transition-state theory on optB88-vdW//r²SCAN+rVV10 (no better than guessing on published processes) gives the initial uptake of Ge2H6 with no inhibitor on bare Si(100), with buckled dimers (p(2×2)) versus methylated amorphous SiO2 (a model of SiOCH), with 2.8 Si-CH3 and 1.4 OH per nm² (precursor gas at 10 Pa) (remark: r2SCAN+rVV10 missed its lab check on sticking probabilities; first steps on ideal surfaces, not a film's selectivity; one patch of a glass that a learned potential made; the slab may have a lower form; this approach missed its lab check on selectivity) a log10[r_uptake(bare Si)/r_uptake(SiOCH)] at 400 °C of 13.6 and a log10[r_uptake(bare Si)/r_uptake(SiOCH)] at 500 °C of 11.8.